Calculated properties

r²SCAN+SOC gives Sn3U (Pm-3m, #221) (remark: not the ground state) a density of states within about 0.2 eV of the Fermi energy of 0.942 states/eV per atom and a maximum absolute site-resolved orbital moment m_orb of 1.274 μB.

DFT-r2SCAN gives a (11-20) slab of Ga4InN2As3 (R3m, #160) (3.7 Å thick film) a surface energy γ of 0.1 J/m^2.

r²SCAN+rVV10 predicts that a 2D sheet of CoTeMoO6 (P21212, #18) (number of layers: 2) (remark: not the ground state) has a hole effective mass (harmonic mean over directions) of 5.867 mₑ and a maximum local spin moment of 2.646 μB.

r²SCAN+SOC gives a (110) slab of Cu3Ag2Pt (Pmmm, #47) (8.8 Å thick film) a density of states within about 0.2 eV of the Fermi energy of 0.358 states/eV per atom.